First-principles data

Within HISS, Ga1 Mg5 Sn1 [P4/mmm] (remark: doubtful) is found to have an electronic DOS in a window of about ±0.4 eV centered on the Fermi energy of 0.214 states/eV per atom.